Calculated properties

We ran r2SCAN on a defect-free single crystal of face-centered cubic Cu (uniaxial tensile strain perpendicular to (321) at 0 K, no Poisson contraction or shear, minimal cell precluding slip, positive in tension) and found that its σ$_{n}$ at ε = 30% is 22.2 GPa, its σ$_{n}$ at ε = 33% is 21.8 GPa and its σ$_{n}$ at ε = 36% is 21.3 GPa.